When a tellurium substitutional on chlorine (site 1 of 2) in Cl6KNa2Y [#146] (1 in 18) is calculated with MACE-MPA-0 (machine-learned potential), the ΔE_sub is 2.8 eV.

When PbTe2Zn [#156] is calculated with HSE06+D3, the theoretical E_g^dir is 0.725 eV and the orientationally averaged effective hole mass (harmonic average) is 0.272 m_e.

We ran HSE06 on an indium substitutional on aluminum in Al2YZn2 [#139] (10% In) and found that its average DOS within approximately ±0.4 eV of the Fermi level is 0.222 states/eV per atom.

We ran PET-OMat-S (machine-learned potential) on a neutral selenium vacancy defect (site 7 of 8) in AlCu4Ga3Se8 [#1] (32-atom cell, from the pure elements) and found that its formation enthalpy is 2.7 eV.

When a selenium substitutional on oxygen in AgO4S [#82] (1 in 16) is calculated with LDA (remark: doubtful: it includes the strain energy of another functional's geometry), the ΔE_sub is 1.9 eV.

We ran HSE06 on the (110) surface of TaPt [P4/mmm] (9.9 Å film) (remark: doubtful: it includes the strain energy of another functional's geometry) and found that its E_surf is 2.8 J m-2.

When a (11-20)-oriented surface of InPSZn [#160] (4.0 Å film) is calculated with LDA, the theoretical energy band gap is 2.2 eV.

We ran WC on AuIn8 [#139] and found that its average DOS within approximately ±0.2 eV of the Fermi level is 0.424 states/eV per atom.

We ran rev-vdW-DF2 on a (100)-oriented surface of Ba2Cu4Zn5 [#12] (15.3 Å film) (remark: doubtful: it includes the strain energy of another functional's geometry) and found that its E_surf is 1.0 J m-2.

When a (010)-oriented surface of Au2Pd5Zn2 [#12] (6.0 Å film) is calculated with HISS, the average DOS within approximately ±0.2 eV of the Fermi level is 0.260 states/eV per atom.

When BaPt2Zn2 [#139] is calculated with MACE-MPA-0 (machine-learned potential), the Hill-averaged shear modulus G_H is 24.19 GPa, the Young's modulus (Voigt–Reuss–Hill average) is 66.03 GPa, the elastic stiffness coefficient c11 is 118.9 GPa, the elastic stiffness coefficient c12 is 47.68 GPa, the elastic stiffness coefficient c13 is 73.44 GPa and the elastic stiffness coefficient c33 is 110.5 GPa.

When a (11-20)-oriented surface of SSc2Si [#166] (5.5 Å film) is calculated with PET-OMat-S (machine-learned potential), the E_surf is 1.3 J m-2.